Computed values

Q: What does ωB97M-V/SMD//B3LYP-D4 with 12 explicit outer waters give for the aqueous equilibrium [Sn(NO3)(H2O)3]⁺ + NO3⁻ ⇌ [Sn(NO3)2(H2O)2] + H2O (ligand, in any protonation state: nitrate) (remark: this method missed its lab check; the method's mean absolute error on like measurements is 2.5 log units)?
A: The binding constant expressed as log10 K at 25 °C is -3.5 and the standard Gibbs free energy of reaction at 25 °C is 20.2 kJ/mol.

Task: estimate the LC-ωPBE-D3(BJ)/SMD//B3LYP-D4 with no outer waters result for the aqueous equilibrium [Co(SO4)(H2O)5]⁺ + SO4²⁻ ⇌ [Co(SO4)2(H2O)4]⁻ + H2O (ligand, in any protonation state: sulfate) (remark: the same calculation in ωB97M-V/SMD missed its lab check; the method's mean absolute error on like measurements is 10.4 log units).
Answer: binding constant expressed as log10 K at 25 °C 15.4

Task: estimate the ωB97M-V/SMD//B3LYP-D4 with no outer waters result for the reaction [La(C6H4O2)(H2O)7]⁺ + C6H4O2²⁻ ⇌ [La(C6H4O2)2(H2O)5]⁻ + 2 H2O in aqueous solution (ligand, in any protonation state: catecholate) (remark: this method missed its lab check; the method's mean absolute error on like measurements is 9.3 log units).
Answer: binding constant expressed as log10 K at 25 °C 15.0 and standard Gibbs free energy of reaction at 25 °C -85.9 kJ/mol

Q: What does r2SCAN-D4/SMD//B3LYP-D4 with no outer waters give for the solution equilibrium [Co(C2H7NO)(H2O)4]^3+ + C2H7NO <=> [Co(C2H7NO)2(H2O)2]^3+ + 2 H2O with water as the solvent (ligand, in any protonation state: ethanolamine) (remark: the same calculation in ωB97M-V/SMD missed its lab check; the method's mean absolute error on like measurements is 10.1 log units)?
A: The binding constant expressed as log10 K at 25 °C is 15.4.

Q: What does r2SCAN-D4/SMD//B3LYP-D4 with no outer waters give for the aqueous equilibrium [Au(CH2N5)(H2O)] + CH2N5⁻ ⇌ [Au(CH2N5)2]⁻ + H2O (ligand, in any protonation state: 5-aminotetrazolate) (remark: the same calculation in ωB97M-V/SMD missed its lab check; the method's mean absolute error on like measurements is 10.1 log units)?
A: The binding constant expressed as log10 K at 25 °C is 13.7.

Q: What does ωB97M-V/SMD//B3LYP-D4 with no outer waters give for the reaction [Pb(H2O)6]²⁺ + HPO4²⁻ ⇌ [Pb(HPO4)(H2O)4] + 2 H2O in aqueous solution (ligand, in any protonation state: phosphate) (remark: this method missed its lab check; the method's mean absolute error on like measurements is 9.3 log units)?
A: The binding constant expressed as log10 K at 25 °C is 13.3 and the standard Gibbs free energy of reaction at 25 °C is -76.0 kJ/mol.

Task: estimate the PBE0-D3(BJ)/SMD//B3LYP-D4 with 12 explicit outer waters result for the reaction [Cu(H2O)4]⁺ + C7H3NO4²⁻ ⇌ [Cu(C7H3NO4)(H2O)2]⁻ + 2 H2O in aqueous solution (ligand, in any protonation state: dipicolinate) (remark: the same calculation in ωB97M-V/SMD missed its lab check; the method's mean absolute error on like measurements is 3.3 log units; a structure keeps a stray imaginary mode).
Answer: binding constant expressed as log10 K at 25 °C 9.9

Q: What does r2SCAN-D4/SMD//B3LYP-D4 with no outer waters give for the solution equilibrium [Fe(H2O)6]^3+ + C4H13N3 <=> [Fe(C4H14N3)(OH)(H2O)3]^3+ + 2 H2O with water as the solvent (ligand, in any protonation state: diethylenetriamine) (remark: the same calculation in ωB97M-V/SMD missed its lab check; the method's mean absolute error on like measurements is 10.1 log units)?
A: The binding constant expressed as log10 K at 25 °C is 28.9.

Q: What does PBE0-D3(BJ)/SMD//B3LYP-D4 with 12 explicit outer waters give for the ligand-exchange equilibrium [Rh(H2O)6]³⁺ + SO4²⁻ ⇄ [Rh(SO4)(H2O)5]⁺ + H2O in aqueous medium (ligand, in any protonation state: sulfate) (remark: the same calculation in ωB97M-V/SMD missed its lab check; the method's mean absolute error on like measurements is 3.3 log units)?
A: The binding constant expressed as log10 K at 25 °C is 8.5.

Task: estimate the ωB97M-V/SMD//B3LYP-D4 with 12 explicit outer waters result for the aqueous-phase ligand exchange [Ru(C2H4NO2)2(H2O)2]⁺ + C2H4NO2⁻ → [Ru(C2H4NO2)3] + 2 H2O (ligand, in any protonation state: glycinate) (remark: this method missed its lab check; the method's mean absolute error on like measurements is 2.5 log units).
Answer: binding constant expressed as log10 K at 25 °C 9.2 and standard Gibbs free energy of reaction at 25 °C -52.8 kJ/mol

Q: What does ωB97M-V/SMD//B3LYP-D4 with 12 explicit outer waters plus a DLPNO-CCSD(T) correction found without them give for the formation of [Ag(NO3)2(H2O)2]⁻ from [Ag(NO3)(H2O)3] and NO3⁻ in aqueous solution with release of H2O (ligand, in any protonation state: nitrate) (remark: the same calculation in ωB97M-V/SMD missed its lab check; the method's mean absolute error on like measurements is 2.3 log units)?
A: The binding constant expressed as log10 K at 25 °C is -1.2.

Q: What does r2SCAN-D4/SMD//B3LYP-D4 with no outer waters give for Mn(C2H3O2)(H2O)4+ + C2H3O2- = Mn(C2H3O2)2(H2O)3 + H2O (aqueous) (ligand, in any protonation state: acetate) (remark: the same calculation in ωB97M-V/SMD missed its lab check; the method's mean absolute error on like measurements is 10.1 log units)?
A: The binding constant expressed as log10 K at 25 °C is 6.7.

Q: What does PBE0-D3(BJ)/SMD//B3LYP-D4 with no outer waters give for the aqueous-phase ligand exchange [Ba(H2O)9]²⁺ + C6H5O7³⁻ → [Ba(C6H5O7)(H2O)5]⁻ + 4 H2O (ligand, in any protonation state: citrate) (remark: the same calculation in ωB97M-V/SMD missed its lab check; the method's mean absolute error on like measurements is 10.0 log units)?
A: The binding constant expressed as log10 K at 25 °C is 12.9.

Q: What does DLPNO-CCSD(T)/CBS//B3LYP-D4 plus ωB97M-V/SMD solvation with no outer waters give for the complex formation equilibrium C2H8N2 + [Sn(H2O)5]²⁺ ⇌ [Sn(C2H9N2)(OH)(H2O)3]²⁺ + H2O in aqueous medium (ligand, in any protonation state: ethylenediamine) (remark: the same calculation in ωB97M-V/SMD missed its lab check; the method's mean absolute error on like measurements is 9.5 log units)?
A: The binding constant expressed as log10 K at 25 °C is 12.6.

Task: estimate the PBE0-D3(BJ)/SMD//B3LYP-D4 with 12 explicit outer waters result for C3H4N2 binding to [Cr(C3H4N2)(H2O)5]³⁺ in water (giving [Cr(C3H4N2)2(H2O)4]³⁺ + H2O) (ligand, in any protonation state: imidazole) (remark: the same calculation in ωB97M-V/SMD missed its lab check; the method's mean absolute error on like measurements is 3.3 log units).
Answer: binding constant expressed as log10 K at 25 °C 4.3

Task: estimate the ωB97M-V/SMD//B3LYP-D4 with no outer waters result for the aqueous equilibrium [Ce(H2O)8]³⁺ + C7H4O3²⁻ ⇌ [Ce(C7H4O3)(H2O)6]⁺ + 2 H2O (ligand, in any protonation state: salicylate) (remark: this method missed its lab check; the method's mean absolute error on like measurements is 9.3 log units).
Answer: binding constant expressed as log10 K at 25 °C 19.3 and standard Gibbs free energy of reaction at 25 °C -110.4 kJ/mol

Task: estimate the ωB97M-V/SMD//B3LYP-D4 with 12 explicit outer waters result for the aqueous equilibrium [Sc(H2O)7]³⁺ + C10H12N2O8⁴⁻ ⇌ [Sc(C10H12N2O8)(H2O)]⁻ + 6 H2O (ligand, in any protonation state: ethylenediaminetetraacetate) (remark: this method missed its lab check; the method's mean absolute error on like measurements is 2.5 log units; a structure keeps a stray imaginary mode).
Answer: binding constant expressed as log10 K at 25 °C 41.5 and standard Gibbs free energy of reaction at 25 °C -236.7 kJ/mol

Task: estimate the ωB97M-V/SMD//B3LYP-D4 with no outer waters result for the displacement of one H2O from [Ba(H2O)9]²⁺(aq) by NO3⁻(aq) to form [Ba(NO3)(H2O)8]⁺(aq) (ligand, in any protonation state: nitrate) (remark: this method missed its lab check; the method's mean absolute error on like measurements is 9.3 log units).
Answer: binding constant expressed as log10 K at 25 °C 1.0 and standard Gibbs free energy of reaction at 25 °C -5.7 kJ/mol

Q: What does LC-ωPBE-D3(BJ)/SMD//B3LYP-D4 with no outer waters give for the aqueous equilibrium [Ag(H2O)5]⁺ + C10H12N2O8⁴⁻ ⇌ [Ag(C10H12N2O8)(H2O)]³⁻ + 4 H2O (ligand, in any protonation state: ethylenediaminetetraacetate) (remark: the same calculation in ωB97M-V/SMD missed its lab check; the method's mean absolute error on like measurements is 10.4 log units; a structure keeps a stray imaginary mode)?
A: The binding constant expressed as log10 K at 25 °C is 22.9.

Q: What does PBE0-D3(BJ)/SMD//B3LYP-D4 with 12 explicit outer waters give for the aqueous equilibrium [Ir(H2O)6]³⁺ + C2H7NO ⇌ [Ir(C2H7NO)(H2O)4]³⁺ + 2 H2O (ligand, in any protonation state: ethanolamine) (remark: the same calculation in ωB97M-V/SMD missed its lab check; the method's mean absolute error on like measurements is 3.3 log units)?
A: The binding constant expressed as log10 K at 25 °C is 12.4.

Q: What does ωB97M-V/C-PCM//B3LYP-D4 with no outer waters give for NH2OH binding to [Rh(H2O)6]³⁺ in water (giving [Rh(NH2OH)(H2O)5]³⁺ + H2O) (ligand, in any protonation state: hydroxylamine) (remark: the same calculation in ωB97M-V/SMD missed its lab check)?
A: The binding constant expressed as log10 K at 25 °C is 13.7.

Task: estimate the PBE0-D3(BJ)/SMD//B3LYP-D4 with no outer waters result for the formation of [Ga(C6H12NO4)(H2O)2]²⁺ and 4 H2O from [Ga(H2O)6]³⁺ and C6H12NO4⁻ in aqueous solution (ligand, in any protonation state: bicinate) (remark: the same calculation in ωB97M-V/SMD missed its lab check; the method's mean absolute error on like measurements is 10.0 log units).
Answer: binding constant expressed as log10 K at 25 °C 24.7

Q: What does PBE0-D3(BJ)/SMD//B3LYP-D4 with no outer waters give for the binding of C2O4²⁻ to [Ga(C2O4)2(H2O)2]⁻ in water to give [Ga(C2O4)3]³⁻ and 2 H2O (ligand, in any protonation state: oxalate) (remark: the same calculation in ωB97M-V/SMD missed its lab check; the method's mean absolute error on like measurements is 10.0 log units)?
A: The binding constant expressed as log10 K at 25 °C is 14.8.

Q: What does PBE0-D3(BJ)/SMD//B3LYP-D4 with no outer waters give for the aqueous equilibrium [Mo(H2O)6]³⁺ + C2H4NO2⁻ ⇌ [Mo(C2H4NO2)(H2O)4]²⁺ + 2 H2O (ligand, in any protonation state: glycinate) (remark: the same calculation in ωB97M-V/SMD missed its lab check; the method's mean absolute error on like measurements is 10.0 log units)?
A: The binding constant expressed as log10 K at 25 °C is 22.7.